rhombohedral sodium platinum sulfide (NaPt$_2$S$_3$) in #166 by r2SCAN+rVV10 → volume per atom 20.1 Å³ per atom
trigonal barium nickel fluoride (BaNi$_2$F$_6$) in #162 by r2SCAN+rVV10 → volume per atom 14.9 Å³ per atom
CaPt(CN)2 in P-3m1 by r2SCAN → formation enthalpy -0.17 eV atom⁻¹
NaLi2FeAs2 in I-42d by r2SCAN → formation enthalpy -0.51 eV atom⁻¹
orthorhombic USc$_2$Hf$_2$Pt$_5$ intermetallic in #63 by r2SCAN → formation enthalpy -1.17 eV atom⁻¹
monoclinic Al$_7$CrH$_4$O$_{14}$ in #4 by r2SCAN+U → volume per atom 7.7 Å³ per atom
triclinic ClH$_3$I$_4$P$_2$ in #1 by HSE06 → calculated E$_g$ 2.65 eV
trigonal cerium magnesium germanide (CeMg$_2$Ge$_2$) in #164 by PBE → volume per atom 23.9 Å³ per atom
barite-type CaSO4 in Pnma by r2SCAN → magnetic moment 0.00 μB per atom
monoclinic aluminium telluride in #9, gap: HSE06, wavelength: 589, thickness: 500 by r2SCAN+rVV10 with independent particles and HSE06's gap, at long wavelengths → n(0) (IPA) 2.71, Δn(ω→0) in the IPA 0.061
orthorhombic europium palladium gold hydride (Eu$_2$Pd$_5$AuH) in #38 by r2SCAN+U → E(trivalent) − E(divalent) -0.09 eV per ion, divalent-to-trivalent volume collapse 3.7 %
rhombohedral AsBiTe$_3$ in #160 by HSE06 → calculated smallest direct gap 0.83 eV